Calculations on the (110) tetragonal Ti5WMn4 surface in #123 (4.2 Å film) with r²SCAN (remark: doubtful) yield a surface energy γ of 1.85 J/m2. Calculations on Cl(Te) (6-fold site) in hexagonal Nb3Te4 in #176 (1 in 16) with GGA-PBEsol (remark: doubtful) yield a ΔE_sub of 0.02 eV.